crystal	symmetry	case	functional	remark	result
noncrystalline SiO2 with a mixed termination of Me3SiO (2.1 per nm²) and OH (2.1 per nm²)	-	etch step (*O)3Si(OH) + HF(g) + NH3(g) → (*O)2SiF(OH) + *OH + NH3(g) (HF breaking the Si-O back bond, with NH3 as the proton's relay), Si site, reactant r(Si-O) = 1.60, 1.61, 1.62, 1.65 Å, rupture of the 1.61 Å bond, A_cell = 1.45 nm²	transition-state theory on HSE06-D3(BJ)//r2SCAN+rVV10 with a ωB97M-V cluster correction	r2SCAN+rVV10 missed its lab check on barriers; a lower path may exist; a proton is already shared or passed in the adsorbed state; one patch of a glass that a learned potential made; one site of one small amorphous model; the products lie above the transition state	log10 of the rate constant in s⁻¹ for passage from the adsorbed state through the TS at 25 °C -13.0; log10 of the rate constant in s⁻¹ for passage from the adsorbed state through the TS at 250 °C -1.6; log10 of the rate constant in s⁻¹ for passage from the adsorbed state through the TS at 600 °C 4.5
In-Zn-O in the amorphous phase (In:Zn at. ratio 2:1)	-	Zn atom (bonded to 4 O; 2.95 Å from the defect) at an O vacancy holding one H (charge -1; as H on metal; the missing O was bonded to 3 In; nearest metals In at 1.9 Å, In at 2.0 Å, In at 2.7 Å, Zn at 3.0 Å and Zn at 3.1 Å)	HSE06 on r2SCAN geometries	such values missed their lab check; a learned potential made the glass; it may ionize in a larger cell; metals trap two of the electrons, and in HSE06 such forms are almost never as stable as charge +1	⁶⁷Zn NMR quadrupolar coupling parameter C_Q -16.7 MHz
ceria (cerium dioxide)	Fm-3m	ruthenium substituting for cerium	DD-RSH-CAM	less sure for a partly filled d or f shell; r2SCAN misplaces the host's 4f levels	(+3/+2) defect level above the top of the valence band 0.81 eV; (+3/+2) defect level below the bottom of the conduction band 4.33 eV; (+2/+1) defect level above the top of the valence band 2.21 eV; (+2/+1) defect level below the bottom of the conduction band 2.93 eV; (+1/-1) defect level above the top of the valence band 2.58 eV; (+1/-1) defect level below the bottom of the conduction band 2.56 eV
Ca_i in a-SiOCN:H (11% H)	-	lowest-energy site per supercell, averaged over supercells	PBEsol on r2SCAN geometries	not checked against measurements; the glass is a bond-switching model; a charge between them is left out, as it didn't stay on the guest	(+2/0) defect level above the top of the valence band 2.01 eV
adsorbed H2O → adsorbed OH + adsorbed H on θ-CuAl2(101) with Al/Cu termination	-	-	harmonic transition-state theory on RPBE//rev-vdW-DF2	-	log10 k_fwd (s⁻¹) at 200 °C 9.2; log10 k_fwd (s⁻¹) at 300 °C 9.8; log10 k_fwd (s⁻¹) at 400 °C 10.3; 300 °C reverse rate constant per site at unit coverages, log10(k/s⁻¹) 2.3; log10 of the reaction probability per gas-surface collision at 300 °C -4.1
formation of [Ti(C2H3O2)(H2O)5]²⁺ from [Ti(H2O)6]³⁺ and C2H3O2⁻ in aqueous solution with release of H2O	-	ligand, in any protonation state: acetate	r2SCAN-D4/SMD//B3LYP-D4 with 12 explicit outer waters	the same calculation in ωB97M-V/SMD missed its lab check; the method's mean absolute error on like measurements is 2.9 log units	log₁₀ K_bind (25 °C) 4.1
TiN(111) with a full layer of F in place of the next N layer, with adsorbed O2	-	1.08 intact molecules per nm²	r2SCAN+rVV10	not checked against measurements; an idealized termination; a bond of the surface opens	Ead (negative values indicate attraction to the surface) -2.47 eV
In-Ga-O in the amorphous phase (In:Ga at. ratio 2:1)	-	O atom (of those within 4 Å) whose 1s level changes most at an O vacancy (charge +2)	r2SCAN ΔSCF	not checked against measurements; a learned potential made the glass; some sites aren't minima in HSE06; some sites include a lasting rearrangement of the glass	O 1s ΔBE spread (1σ over 35 sites) 0.42 eV